DFT results

We ran DFT (PBEsol) on CdMg (space group Amm2) and found that its mean distance from Mg to its 12 nearest neighbours is 3.080 Å.